- ErO2Pd in R-3m: SevenNet-0 (machine-learned potential) average volume per atom 16 Å3/atom
- L12 Co3Ta: EAM (force field) vL (polycrystal) 5.265 km/s, transverse elastic wave velocity in the polycrystal 2.599 km/s, Debye temperature from elastic wave velocities 376.0 K
- Mn5SeTe4 in I-4m2, spins alternating (110) planes: r2SCAN largest local magnetic moment (spin contribution) 4.463 μ_B, energy relative to the FM-initialized state -105.4 meV per Mn atom
- Ga3BP4 in I-42m, at 12 GPa: M06-SX computed energy band gap 1.7 eV
- MoSe4Te4W3 in Cm: r2SCAN+D3(BJ) lattice constant a 28.29 Å, b lattice parameter 3.416 Å, unit-cell parameter c 5.906 Å, mass density 8.768 g cm⁻³, average nearest-neighbour interatomic distance 2.593 Å, cell angle beta (conventional cell) 102.0 degrees
- Ca2N4SrTe in Pmn21: HSE06 computed smallest direct gap 2.963 eV, median optical excitation energy 7.886 eV
- Cr2MoN4V in P3m1, P3m1 site ordering, fraction of unlike pairs = 4%: WC density of states within about 0.4 eV of the Fermi energy 0.565 states/eV per atom
- AsB4P3 in P3m1: PBEsol incompressibility 162 GPa
- layered LiCrO2 in R-3m, +1.6% uniaxial strain along [0001]: PBEsol (remark: not the ground state) net magnetic moment μ 0.8 Bohr magnetons per atom
- V2Pt3S4Se6 in P3m1, +0.75% biaxial strain in the (0001) plane: HSE06+D3(BJ) computed energy band gap 0.0 eV
- Cr8Al in I4/mmm, +1% uniaxial strain along [001], other dimensions held: BEEF-vdW density of states within about 0.2 eV of the Fermi energy 0.763 states/eV per atom
- CaTi2O4-type Al2MgO4: PBEsol formation energy per atom -3.0 eV/atom; vs experimental value: Al2MgO4 (Fd-3m): formation enthalpy = -2299.9 kJ/mol (298 K)